Computed values

| compound | symmetry | system | functional | remark | initial-state chemical shift of the In 3d binding energy with respect to the defect-free host, averaged over 6 atoms located 3.4 Å from the center of the defect [eV] | initial-state chemical shift of the In 3d binding energy with respect to the defect-free host, averaged over 3 atoms located 3.9 Å from the center of the defect [eV] |
|---|---|---|---|---|---|---|
| bixbyite indium oxide | Ia-3 | Bi substituting for In, +2 charge state, on the 6-fold coordinated In site (In–O = 2.18 Å) | r²SCAN | such values missed their lab check, which had only other elements | 0.85 | 0.67 |